PBEsol gives CdZr₂N (R3m) (remark: without LO-TO splitting) a top zone-centre optical mode of 535 1/cm.